First-principles data

With r²SCAN, we obtain for Cr₂N in I4₁/amd, No. 141 a total magnetic moment per atom of 0.0 μ_B/atom. With r²SCAN, we obtain for MgFe5Rh6 in Immm a total magnetic moment per atom of 1.9 μ_B/atom. With r²SCAN, we obtain for CaCr2Al9 in P6/mmm a total magnetic moment per atom of 0.0 μ_B/atom. Calculations on Sc₁₀Ge₃Te₃ in P6̄2m, No. 189 with r²SCAN yield a total magnetic moment per atom of 0.2 μ_B/atom. Calculations on Nb₂Mn₄O₉ in Cc, No. 9 with r2SCAN+U yield a total magnetic moment per atom of 0.0 μ_B/atom. Calculations on Pt₆RhNi₅ in Immm, No. 71 with r²SCAN yield a total magnetic moment per atom of 0.6 μ_B/atom. With r2SCAN+U, we obtain for WUCsO₆ in Imma, No. 74 a total magnetic moment per atom of 0.0 μ_B/atom. With r2SCAN+U+rVV10, we obtain for RbNaFeCl4 in P21 a total magnetic moment per atom of 0.0 μ_B/atom. Calculations on Pu₃ZnK₂O₁₂ in P1̄, No. 2 with r2SCAN+U yield a total magnetic moment per atom of 0.1 μ_B/atom. Calculations on CoMn₂ in Pnma, No. 62 with r²SCAN yield a total magnetic moment per atom of 0.0 μ_B/atom. With r2SCAN+U+rVV10, we obtain for Fe₂NaRbCl₈ in C2/m, No. 12 a total magnetic moment per atom of 0.0 μ_B/atom. Calculations on VCr2 in Cmcm with r²SCAN yield a total magnetic moment per atom of 0.0 μ_B/atom. Calculations on PdCr₃B₃ in Cmcm, No. 63 with r²SCAN yield a total magnetic moment per atom of 0.0 μ_B/atom. With r2SCAN+rVV10, we obtain for C₂₃H₂₄Cl₂CoN₅O₂P in P1, No. 1 a total magnetic moment per atom of 0.1 μ_B/atom. Calculations on Sr2MgUS5 in Cmc21 with r²SCAN yield a total magnetic moment per atom of 0.2 μ_B/atom. Calculations on Zn₂MgSc₃ in P4/mmm, No. 123 with r²SCAN yield a total magnetic moment per atom of 0.0 μ_B/atom.